{"formula": "orthorhombic Sc8MnFeCu6", "sg": "Fmmm", "xc": "DFT-PBEsol", "calculated bandgap [eV]": 0.00}
{"formula": "rhombohedral Y3BiO6", "sg": "R-3", "case": "In on the Y site, 1 in every 12 substituted", "xc": "DFT-PBEsol", "substitution energy [eV]": 5.37}
{"formula": "trigonal EuMg2Sb2", "sg": "P-3m1", "case": "La on the Eu site, 1 in every 6 substituted", "xc": "DFT-PBEsol", "a-axis length [Å]": 4.674, "unit-cell edge length c [Å]": 7.484, "average distance from the dopant site to its 6 nearest neighbors [Å]": 3.265, "volumetric strain based on volume per atom [%]": -0.072}
{"formula": "tetragonal Ca2MgZn4Al3", "sg": "P-4m2", "xc": "BEEF-vdW", "near-Fermi-level density of states (DOS, window half-width ≈ 0.4 eV) [states/eV per atom]": 0.432}
{"formula": "rhombohedral Ba2SrAg", "sg": "R3m", "xc": "PET-MAD-S 1.6 (machine-learned potential)", "frequency of the lowest Γ-point optical mode (negative values denote imaginary frequencies) [cm⁻¹]": 31.96}
{"formula": "orthorhombic Ti2Ru3RhAl2", "sg": "Pmm2", "case": "neutral vacancy on the Ru sublattice (next to 2 Al and 6 Ti), 32-atom supercell, referenced to the pure elements", "xc": "DFT-PBEsol", "formation enthalpy [eV]": 2.63}
{"formula": "tetragonal V3PdCu (110)", "sg": "I4mm", "case": "4.2 Å thin film", "xc": "DFT-r2SCAN", "mean distance to the closest neighbouring atom [Å]": 2.395, "geometric slab thickness excluding atomic radii [Å]": 2.075, "shortest interatomic distance [Å]": 2.309}
{"formula": "monoclinic Fr2Tl3I5 (010)", "sg": "C2/m", "case": "10.1 Å thin film", "xc": "DFT-HSE06", "calculated bandgap [eV]": 3.70}
{"formula": "trigonal Al3B3As4Sb2", "sg": "P3m1", "case": "S on the As site (site 2 of 4), 1 in every 12 substituted", "xc": "DFT-r2SCAN", "a-axis length [Å]": 3.846, "unit-cell edge length c [Å]": 18.93, "average distance from the dopant site to its 4 nearest neighbors [Å]": 2.699, "volumetric strain based on volume per atom [%]": 1.185}
{"formula": "monoclinic ordered NbAs0.5P0.5", "sg": "Cm", "xc": "DFT-r2SCAN", "formation energy [eV/atom]": -0.95}
{"formula": "C-type yttrium sesquioxide", "case": "Sn on the Y site (site 1 of 2), 1 in every 16 substituted", "xc": "r²SCAN+D3(BJ)", "net μ_spin per cell [μ_B]": 1, "largest local spin magnetic moment μ_spin [μ_B]": 0.236}
{"formula": "hexagonal Hf5Sn3", "sg": "P6_3/mcm", "xc": "DFT-r2SCAN", "near-Fermi-level density of states (DOS, window half-width ≈ 0.4 eV) [states/eV per atom]": 0.548}
{"formula": "hexagonal MgAu2Ga (10-10)", "sg": "P6_3/mmc", "case": "7.6 Å thin film", "xc": "DFT-r2SCAN", "mean distance to the closest neighbouring atom [Å]": 2.646, "geometric slab thickness excluding atomic radii [Å]": 6.065, "shortest interatomic distance [Å]": 2.559}
{"formula": "hexagonal LaCo2 (11-20)", "sg": "P6/mmm", "case": "3.9 Å thin film", "xc": "DFT-PBEsol", "magnetization M [Bohr magnetons per atom]": 0.75}
{"formula": "La2ZnGe", "sg": "Fm-3m", "case": "Gd substituting for La, 1 in 16", "xc": "DFT-r2SCAN", "near-Fermi-level density of states (DOS, window half-width ≈ 0.4 eV) [states/eV per atom]": 0.665, "DOS spin polarization near E_F [%]": 0.02, "net μ_spin per cell [μ_B]": 7.328, "largest local spin magnetic moment μ_spin [μ_B]": 7.340}
{"formula": "orthorhombic Zr2VCN2 (010)", "sg": "Imm2", "case": "9.0 Å thin film", "xc": "MACE-MPA-0 (machine-learned potential)", "surface energy per unit area [J/m²]": 1.55}
{"formula": "monoclinic BaCuBSe3 (001)", "sg": "C2/m", "case": "21.2 Å thin film", "xc": "vdW-DF", "surface energy per unit area [J/m²]": 0.25}
{"formula": "tetragonal V7Cr (100)", "sg": "I4/mmm", "case": "10.4 Å thin film", "xc": "DFT-r2SCAN", "near-Fermi-level density of states (DOS, window half-width ≈ 0.2 eV) [states/eV per atom]": 1.473}
{"formula": "rhombohedral Cd5SSeTe3 (11-20)", "sg": "R3m", "case": "4.4 Å thin film", "xc": "DFT-PBEsol", "surface energy per unit area [J/m²]": 0.23}
{"formula": "La5Ag4Sn", "sg": "P4/mmm", "case": "(101) surface, 14.6 Å film", "xc": "vdW-DF3-opt1", "WF [eV]": 3.49}
{"formula": "trigonal Ta4WTiC6", "sg": "P3m1", "case": "Hf on the Ta site (site 2 of 4), 1 in every 16 substituted", "xc": "HISS", "near-Fermi-level density of states (DOS, window half-width ≈ 0.4 eV) [states/eV per atom]": 0.232}
{"formula": "zinc-blende gallium mononitride", "sg": "F-43m", "case": "Co on the Ga site, 1 in every 16 substituted", "xc": "DFT-HSE06", "remark": "doubtful: it includes the strain energy of another functional's geometry", "substitution energy [eV]": 2.59}
{"formula": "tetragonal Ba2Mn2AlIn5", "sg": "I4/mmm", "xc": "DFT-HSE06", "remark": "not the ground state", "magnetization M [Bohr magnetons per atom]": 0.46}
{"formula": "wolframite-type nickel(II) molybdate", "case": "Re on the Ni site, 1 in every 4 substituted", "xc": "DFT-HSE06", "remark": "not the ground state; doubtful: it includes the strain energy of another functional's geometry", "substitution energy [eV]": 2.01}
{"formula": "M-type GdTaO4", "sg": "C2/c", "case": "(110) surface, 14.4 Å film", "xc": "MACE-MPA-0 (machine-learned potential)", "surface energy per unit area [J/m²]": 1.13}
{"formula": "tetragonal HfPt2 (001)", "sg": "I4/mmm", "case": "13.0 Å thin film", "xc": "DFT-HSE06", "calculated bandgap [eV]": 0.00}
{"formula": "In2S3", "sg": "Pbam", "case": "sheet, 1 layer", "xc": "HSE06+D3(BJ)", "remark": "doubtful", "electron effective mass m* [m_e]": 0.32}
{"formula": "Ca2Ni4ZnP3", "sg": "P-4m2", "case": "neutral Ca vacancy, 30-atom cell", "xc": "DFT-HSE06", "near-Fermi-level density of states (DOS, window half-width ≈ 0.4 eV) [states/eV per atom]": 0.356}
{"formula": "Sc3InCr2O12", "sg": "Amm2", "xc": "LDA+U", "remark": "doubtful: it includes the strain energy of another functional's geometry", "In2CrO6–Sc2CrO6 mixing energy (I-42m endmembers as reference) [meV/atom]": 11.84}
{"formula": "hexagonal LuCuAl", "sg": "P-62m", "xc": "DFT-PBEsol", "formation energy [eV/atom]": -0.47}
{"formula": "tetragonal CaNiGe", "sg": "P4/nmm", "xc": "SevenNet-0 (machine-learned potential)", "formation energy [eV/atom]": -0.58}
{"formula": "NbMoS2Se2", "sg": "Imm2", "case": "neutral Se vacancy (next to 3 Mo), 24-atom cell, from the pure elements", "xc": "PET-OMAD-S (machine-learned potential)", "remark": "doubtful: it includes the strain energy of another functional's geometry", "formation enthalpy [eV]": 3.09}